Simulation summary

According to LAK on r2SCAN geometries, a Zn atom (neighbours O at 1.92, 1.96, 1.97 and 1.98 Å; nearest metal Zn at 2.97 Å; 4.26 Å from the defect) at interstitial H (charge 0; as H on metal; nearest metals Ga at 1.8 Å, Ga at 2.5 Å, Zn at 2.7 Å, Zn at 3.1 Å and Zn at 3.3 Å) in a-In–Ga–Zn–O with cation ratio In:Ga:Zn = 1:3:6 (remark: a learned potential made the glass; the isotropic part lacks core polarization; this form is never the stable one in HSE06) has an isotropic ⁶⁷Zn hyperfine coupling constant of -10.9 MHz, a zinc-67 principal hyperfine parameter A of smallest magnitude of -4.3 MHz, an intermediate-magnitude ⁶⁷Zn A-tensor principal component of -12.5 MHz and a principal ⁶⁷Zn hyperfine coupling constant of largest magnitude of -16.1 MHz.
According to r2SCAN, a Zn atom (neighbours O at 1.95, 2.00 and 2.03 Å; nearest metal Zn at 2.76 Å; 1.91 Å from the defect) with the most spin in its sphere at an O vacancy (charge +1; the missing O was bonded to 4 Zn; nearest metals Zn at 1.8 Å, Zn at 1.9 Å, Zn at 2.4 Å, Zn at 3.0 Å and Zn at 3.1 Å) in amorphous Ga-Zn-O with Ga:Zn = 1:5 (remark: not checked against measurements; a learned potential made the glass; the isotropic part lacks core polarization; this form is never the stable one in HSE06) has an isotropic ⁶⁷Zn hyperfine coupling constant of 316 MHz, a zinc-67 principal hyperfine parameter A of smallest magnitude of 305 MHz, an intermediate-magnitude ⁶⁷Zn A-tensor principal component of 307 MHz and a principal ⁶⁷Zn hyperfine coupling constant of largest magnitude of 336 MHz.
At the r2SCAN level, a Zn atom (neighbours O at 1.87, 1.88 and 2.06 Å; nearest metal In at 2.81 Å; 2.02 Å from the defect) at an O vacancy (charge +1; the missing O was bonded to 3 In and 1 Zn; nearest metals In at 2.0 Å, Zn at 2.0 Å, In at 2.4 Å, In at 2.8 Å and Zn at 3.7 Å) in amorphous In-Ga-Zn oxide (In:Ga:Zn = 1:1:2) (remark: not checked against measurements; a learned potential made the glass; the isotropic part lacks core polarization; this form is never the stable one in HSE06) shows an isotropic ⁶⁷Zn hyperfine coupling constant of 87.0 MHz, a zinc-67 principal hyperfine parameter A of smallest magnitude of 78.0 MHz, an intermediate-magnitude ⁶⁷Zn A-tensor principal component of 82.0 MHz and a principal ⁶⁷Zn hyperfine coupling constant of largest magnitude of 103 MHz.
According to r2SCAN, a Zn atom (neighbours O at 1.94, 1.99, 2.04 and 2.35 Å; nearest metal Ga at 2.96 Å; 6.34 Å from the defect) at an O vacancy holding one H (charge 0; as H on metal; the missing O was bonded to 1 In, 2 Ga and 1 Zn; nearest metals Ga at 1.8 Å, In at 2.5 Å, Ga at 2.6 Å, Zn at 2.6 Å and Zn at 3.3 Å) in low-density amorphous InGaZnO4 (5.53 g/cm³) (remark: not checked against measurements; a learned potential made the glass; it may ionize in a larger cell; the isotropic part lacks core polarization; this form is never the stable one in HSE06) has an isotropic ⁶⁷Zn hyperfine coupling constant of 18.6 MHz, a zinc-67 principal hyperfine parameter A of smallest magnitude of 18.4 MHz, an intermediate-magnitude ⁶⁷Zn A-tensor principal component of 18.5 MHz and a principal ⁶⁷Zn hyperfine coupling constant of largest magnitude of 19.1 MHz.
According to HSE06 on r2SCAN geometries, a Zn atom (neighbours O at 1.91, 1.94, 1.98 and 2.15 Å; H at 1.98 Å; nearest metal Zn at 2.82 Å; 1.98 Å from the defect) at an O vacancy holding two H (charge +1; as two H on metals; the missing O was bonded to 1 In and 3 Zn; nearest metals Zn at 2.0 Å, Zn at 2.1 Å, In at 2.2 Å, Zn at 2.8 Å and Zn at 3.3 Å) in amorphous In-Ga-Zn oxide (In:Ga:Zn = 3:1:1) (remark: a learned potential made the glass; the structure isn't a minimum in HSE06; the isotropic part lacks core polarization; this form is never the stable one in HSE06) has an isotropic ⁶⁷Zn hyperfine coupling constant of -60.6 MHz, a zinc-67 principal hyperfine parameter A of smallest magnitude of -50.8 MHz, an intermediate-magnitude ⁶⁷Zn A-tensor principal component of -58.4 MHz and a principal ⁶⁷Zn hyperfine coupling constant of largest magnitude of -72.5 MHz.
At the LAK on r2SCAN geometries level, a Zn atom (neighbours O at 1.88, 2.02, 2.09 and 2.09 Å; H at 1.77 Å; nearest metal Ga at 2.88 Å; 1.77 Å from the defect) at interstitial H (charge 0; as H on metal; nearest metals Zn at 1.8 Å, Ga at 2.4 Å, Ga at 2.6 Å, Ga at 3.1 Å and Ga at 3.3 Å) in a-In–Ga–Zn–O with cation ratio In:Ga:Zn = 1:3:2 (remark: a learned potential made the glass; the isotropic part lacks core polarization; this form is never the stable one in HSE06) shows an isotropic ⁶⁷Zn hyperfine coupling constant of -58.2 MHz, a zinc-67 principal hyperfine parameter A of smallest magnitude of -36.3 MHz, an intermediate-magnitude ⁶⁷Zn A-tensor principal component of -63.0 MHz and a principal ⁶⁷Zn hyperfine coupling constant of largest magnitude of -75.3 MHz.
At the r2SCAN level, a Zn atom (neighbours O at 1.93, 1.94, 1.96 and 1.97 Å; nearest metal Zn at 2.78 Å; 4.0 Å from the defect) at an O vacancy (charge +1; the missing O was bonded to 1 Ga and 3 Zn; nearest metals Zn at 2.0 Å, Zn at 2.1 Å, Zn at 2.3 Å, Zn at 3.0 Å and Ga at 3.0 Å) in amorphous Ga-Zn-O with Ga:Zn = 1:2 (remark: not checked against measurements; a learned potential made the glass; the isotropic part lacks core polarization; this form is never the stable one in HSE06) shows an isotropic ⁶⁷Zn hyperfine coupling constant of -9.0 MHz, a zinc-67 principal hyperfine parameter A of smallest magnitude of -8.5 MHz, an intermediate-magnitude ⁶⁷Zn A-tensor principal component of -8.9 MHz and a principal ⁶⁷Zn hyperfine coupling constant of largest magnitude of -9.5 MHz.
At the HSE06 on r2SCAN geometries level, a Zn atom (neighbours O at 1.98, 2.01 and 2.09 Å; nearest metal Zn at 2.73 Å; 1.57 Å from the defect) with the most spin in its sphere at an O vacancy (charge +1; the missing O was bonded to 1 Ga and 2 Zn; nearest metals Zn at 1.6 Å, Zn at 2.0 Å, Ga at 2.8 Å, Ga at 3.2 Å and Ga at 3.4 Å) in amorphous Ga-Zn oxide (Ga:Zn = 1:1) (remark: not checked against measurements; a learned potential made the glass; the isotropic part lacks core polarization; this form is never the stable one in HSE06) shows an isotropic ⁶⁷Zn hyperfine coupling constant of 637 MHz, a zinc-67 principal hyperfine parameter A of smallest magnitude of 624 MHz, an intermediate-magnitude ⁶⁷Zn A-tensor principal component of 625 MHz and a principal ⁶⁷Zn hyperfine coupling constant of largest magnitude of 660 MHz.
According to LAK on r2SCAN geometries, a Zn atom (neighbours O at 1.97, 2.02, 2.03 and 2.05 Å; H at 1.71 Å; nearest metal Zn at 2.79 Å; 1.71 Å from the defect) at interstitial H (charge 0; as H on metal; nearest metals Zn at 1.7 Å, Zn at 2.1 Å, Zn at 2.5 Å, Zn at 2.8 Å and Zn at 3.1 Å) in amorphous In-Zn-O with In:Zn = 1:3 (remark: a learned potential made the glass; the structure isn't a minimum in HSE06; the isotropic part lacks core polarization; this form is never the stable one in HSE06) has an isotropic ⁶⁷Zn hyperfine coupling constant of -45.0 MHz, a zinc-67 principal hyperfine parameter A of smallest magnitude of -22.4 MHz, an intermediate-magnitude ⁶⁷Zn A-tensor principal component of -46.2 MHz and a principal ⁶⁷Zn hyperfine coupling constant of largest magnitude of -66.5 MHz.
At the r2SCAN level, the metal with the most spin at interstitial H (charge 0; with a neutral H atom or a hole on O) in a-In–Ga–Zn–O with cation ratio In:Ga:Zn = 2:1:2 (remark: a learned potential made the glass; the isotropic part lacks core polarization; such forms are almost never the stable ones; most sites ionize in HSE06) shows an isotropic ⁶⁷Zn hyperfine coupling (mean over 6 sites where that is Zn) of -32.0 MHz, an isotropic ⁶⁷Zn hyperfine coupling (lowest of 6 sites where that is Zn) of -55.0 MHz, an isotropic ⁶⁷Zn hyperfine coupling (highest of 6 sites where that is Zn) of -8.0 MHz and a scatter (1σ) of the isotropic ⁶⁷Zn hyperfine coupling (over 6 sites where that is Zn) of 24 MHz.
According to HSE06 on r2SCAN geometries, a Zn atom (neighbours O at 1.90 and 1.93 Å; nearest metal Zn at 2.69 Å; 2.02 Å from the defect) at an O vacancy (charge +1; the missing O was bonded to 1 In and 4 Zn; nearest metals Zn at 2.0 Å, Zn at 2.0 Å, Zn at 2.0 Å, In at 2.5 Å and Zn at 2.7 Å) in amorphous In-Zn oxide (In:Zn = 1:5) (remark: not checked against measurements; a learned potential made the glass; it may ionize in a larger cell; the isotropic part lacks core polarization; this form is never the stable one in HSE06) has an isotropic ⁶⁷Zn hyperfine coupling constant of 137 MHz, a zinc-67 principal hyperfine parameter A of smallest magnitude of 129 MHz, an intermediate-magnitude ⁶⁷Zn A-tensor principal component of 134 MHz and a principal ⁶⁷Zn hyperfine coupling constant of largest magnitude of 148 MHz.
At the HSE06 on r2SCAN geometries level, a Zn atom (neighbours O at 1.89, 2.04, 2.15, 2.19 and 2.47 Å; H at 1.78 Å; nearest metal Zn at 2.50 Å; 1.78 Å from the defect) at interstitial H (charge 0; as H on metal; nearest metals Zn at 1.8 Å, Zn at 1.8 Å, Zn at 1.8 Å, In at 2.9 Å and Zn at 3.3 Å) in a-In–Ga–Zn–O with cation ratio In:Ga:Zn = 5:1:6 (remark: a learned potential made the glass; the structure isn't a minimum in HSE06; the isotropic part lacks core polarization; this form is never the stable one in HSE06) shows an isotropic ⁶⁷Zn hyperfine coupling constant of -26.2 MHz, a zinc-67 principal hyperfine parameter A of smallest magnitude of -13.9 MHz, an intermediate-magnitude ⁶⁷Zn A-tensor principal component of -28.6 MHz and a principal ⁶⁷Zn hyperfine coupling constant of largest magnitude of -36.1 MHz.
At the HSE06 on r2SCAN geometries level, a Zn atom (neighbours O at 1.92, 1.96, 1.97 and 1.98 Å; nearest metal Ga at 2.87 Å; 4.61 Å from the defect) at an O vacancy (charge +1; the missing O was bonded to 3 Ga; nearest metals Ga at 1.6 Å, Ga at 1.9 Å, Ga at 2.1 Å, Zn at 3.2 Å and Ga at 3.2 Å) in amorphous Ga-Zn-O with Ga:Zn = 2:1 (remark: not checked against measurements; a learned potential made the glass; the isotropic part lacks core polarization; this form is never the stable one in HSE06) shows an isotropic ⁶⁷Zn hyperfine coupling constant of 9.3 MHz, a zinc-67 principal hyperfine parameter A of smallest magnitude of 8.0 MHz, an intermediate-magnitude ⁶⁷Zn A-tensor principal component of 8.4 MHz and a principal ⁶⁷Zn hyperfine coupling constant of largest magnitude of 11.4 MHz.
According to r2SCAN, a Zn atom (neighbours O at 1.90, 1.91 and 2.06 Å; nearest metal Zn at 2.86 Å; 1.9 Å from the defect) at an O vacancy (charge +1; the missing O was bonded to 1 In and 2 Zn; nearest metals Zn at 1.9 Å, In at 2.0 Å, Zn at 2.9 Å, Zn at 3.3 Å and Zn at 3.4 Å) in amorphous In-Zn-O with In:Zn = 1:2 (remark: not checked against measurements; a learned potential made the glass; it may ionize in a larger cell; the isotropic part lacks core polarization; this form is never the stable one in HSE06) has an isotropic ⁶⁷Zn hyperfine coupling constant of 102 MHz, a zinc-67 principal hyperfine parameter A of smallest magnitude of 94.0 MHz, an intermediate-magnitude ⁶⁷Zn A-tensor principal component of 99.0 MHz and a principal ⁶⁷Zn hyperfine coupling constant of largest magnitude of 112 MHz.
According to r2SCAN, a Zn atom (neighbours O at 1.93, 1.99, 2.02 and 2.10 Å; H at 1.90 Å; nearest metal Zn at 2.89 Å; 1.9 Å from the defect) at interstitial H (charge 0; as H on metal; nearest metals Zn at 1.7 Å, Zn at 1.9 Å, In at 2.7 Å, Ga at 3.1 Å and In at 3.3 Å) in a-In–Ga–Zn–O with cation ratio In:Ga:Zn = 3:1:2 (remark: a learned potential made the glass; the structure isn't a minimum in HSE06; the isotropic part lacks core polarization; this form is never the stable one in HSE06) has an isotropic ⁶⁷Zn hyperfine coupling constant of -37.9 MHz, a zinc-67 principal hyperfine parameter A of smallest magnitude of -27.7 MHz, an intermediate-magnitude ⁶⁷Zn A-tensor principal component of -39.7 MHz and a principal ⁶⁷Zn hyperfine coupling constant of largest magnitude of -46.2 MHz.
At the LAK on r2SCAN geometries level, a Zn atom (neighbours O at 1.99, 2.02, 2.07, 2.10 and 2.21 Å; nearest metal Ga at 2.88 Å; 4.77 Å from the defect) at an O vacancy (charge +1; the missing O was bonded to 1 In, 1 Ga and 1 Zn; nearest metals Ga at 1.9 Å, Zn at 2.0 Å, In at 2.9 Å, Ga at 3.1 Å and Ga at 3.2 Å) in amorphous In-Ga-Zn oxide (In:Ga:Zn = 1:2:1) (remark: not checked against measurements; a learned potential made the glass; the isotropic part lacks core polarization; this form is never the stable one in HSE06) shows an isotropic ⁶⁷Zn hyperfine coupling constant of 6.3 MHz, a zinc-67 principal hyperfine parameter A of smallest magnitude of 5.5 MHz, an intermediate-magnitude ⁶⁷Zn A-tensor principal component of 5.7 MHz and a principal ⁶⁷Zn hyperfine coupling constant of largest magnitude of 7.7 MHz.
At the LAK on r2SCAN geometries level, a Zn atom (neighbours O at 1.94, 2.01, 2.03 and 2.14 Å; nearest metal In at 2.71 Å; 2.43 Å from the defect) at an O vacancy holding one H (charge 0; as H on metal; the missing O was bonded to 2 In, 1 Ga and 1 Zn; nearest metals Ga at 2.0 Å, In at 2.1 Å, In at 2.2 Å, Zn at 2.4 Å and In at 3.4 Å) in a-In–Ga–Zn–O with cation ratio In:Ga:Zn = 5:1:3 (remark: not checked against measurements; a learned potential made the glass; the isotropic part lacks core polarization; this form is never the stable one in HSE06) shows an isotropic ⁶⁷Zn hyperfine coupling constant of 43.8 MHz, a zinc-67 principal hyperfine parameter A of smallest magnitude of 34.6 MHz, an intermediate-magnitude ⁶⁷Zn A-tensor principal component of 36.6 MHz and a principal ⁶⁷Zn hyperfine coupling constant of largest magnitude of 60.3 MHz.
According to LAK on r2SCAN geometries, a Zn atom (neighbours O at 1.89, 1.95, 2.07, 2.21 and 2.43 Å; H at 2.04 Å; nearest metal Ga at 2.81 Å; 2.04 Å from the defect) at interstitial H (charge 0; as H on metal; nearest metals Zn at 2.0 Å, Ga at 2.1 Å, Ga at 2.6 Å, Ga at 2.9 Å and Ga at 3.2 Å) in a-In–Ga–Zn–O with cation ratio In:Ga:Zn = 1:4:1 (remark: a learned potential made the glass; the isotropic part lacks core polarization; this form is never the stable one in HSE06) has an isotropic ⁶⁷Zn hyperfine coupling constant of -32.9 MHz, a zinc-67 principal hyperfine parameter A of smallest magnitude of -23.7 MHz, an intermediate-magnitude ⁶⁷Zn A-tensor principal component of -33.0 MHz and a principal ⁶⁷Zn hyperfine coupling constant of largest magnitude of -42.2 MHz.
At the LAK on r2SCAN geometries level, the metal with the most spin at interstitial H (charge 0; with a neutral H atom or a hole on O) in a-In–Ga–Zn–O with cation ratio In:Ga:Zn = 1:1:4 (remark: a learned potential made the glass; the isotropic part lacks core polarization; such forms are almost never the stable ones; most sites ionize in HSE06) shows an isotropic ⁶⁷Zn hyperfine coupling (mean over 8 sites where that is Zn) of -44.0 MHz, an isotropic ⁶⁷Zn hyperfine coupling (lowest of 8 sites where that is Zn) of -71.0 MHz, an isotropic ⁶⁷Zn hyperfine coupling (highest of 8 sites where that is Zn) of 7.0 MHz and a scatter (1σ) of the isotropic ⁶⁷Zn hyperfine coupling (over 8 sites where that is Zn) of 23 MHz.